Computed values

TASK predicts that an O-vacancy defect near the SiO2–4H-SiC(1-100) interface (at a depth of 5.5 Å in amorphous SiO2 from interface 1, 2-fold coordinated by Si) (remark: one site in one model; the same calculation in HSE06 missed its lab check) has a defect level (+2/0) above E_V of 4H-SiC of 0.33 eV.